Simulation summary

Hf(OiPr)4 adsorbed on bare Mo(110), molecularly adsorbed at 0.65 per nm²
functional: r²SCAN+rVV10
closest bonding distance of adsorbate Hf to surface Mo: 2.83 Å
closest bonding distance of adsorbate O to surface Mo: 2.10 Å
largest Hf-O bond length change, adsorbed minus free molecule: 0.231 Å
largest C-O bond length change, adsorbed minus free molecule: 0.035 Å
largest C-H bond length change, adsorbed minus free molecule: 0.023 Å